Simulation summary

* C2 Ta1 Zr1 (R-3m): DFT (PBE) density of states within about 0.4 eV of the Fermi energy 0.282 states/eV per atom